Calculated properties

compound	space group	functional	result
RaV$_{4}$O$_{8}$	#12	r2SCAN+U	ΔE$_{f}$ -2.6 eV per atom
LiGa$_{3}$As$_{2}$Se$_{2}$	#115	r2SCAN+rVV10	magnetization M 0.0 μB per atom